Simulation summary

B2 AlNi
functional: DFT-PBEsol
calculated density: 6.069 g cm⁻³
mean NN distance: 2.478 Å
lattice constant a: 2.862 Å
average nearest-neighbor distance at the 8-coordinate Ni site: 2.478 Å
experimental value: density 5.86 g/cm³, a = 2.887 Å (298 K)

Mo2HfWS8 (P-6m2, no. 187)
functional: rev-vdW-DF2
calculated density: 5.977 g cm⁻³
mean NN distance: 2.446 Å
lattice constant a: 3.252 Å
c-axis length: 24.59 Å
average nearest-neighbor distance at the 6-coordinate Hf site: 2.494 Å

AlScN2 (P-4m2, no. 115)
functional: DFT-PBEsol
calculated density: 3.372 g cm⁻³
mean NN distance: 1.967 Å
lattice constant a: 3.254 Å
c-axis length: 4.649 Å
average nearest-neighbor distance at the 4-coordinate Sc site: 2.071 Å

CuMgO2 (P4/nmm, no. 129)
functional: rev-vdW-DF2
calculated density: 3.756 g cm⁻³
mean NN distance: 1.969 Å
lattice constant a: 3.905 Å
c-axis length: 6.951 Å
average nearest-neighbor distance at the 4-coordinate Cu site: 1.973 Å